DFT results

Cr(100)/arsenene monolayer junction | r2SCAN+rVV10 (remark: the sheet didn't stay whole) | unrelaxed work of separation 4.710 J/m² | spacing 1.764 Å | work function of the contact 4.148 eV | change of vacuum level on adding the sheet 0.553 eV
NiSi₂(111)/PbI₂ monolayer junction | r2SCAN+rVV10 | unrelaxed work of separation 0.238 J/m² | spacing 3.408 Å | work function of the contact 4.616 eV | change of vacuum level on adding the sheet -0.244 eV